Calculated properties

triclinic C4H10Te in P1 was studied in r²SCAN+D3(BJ), where its E_f equals -0.13 eV per atom.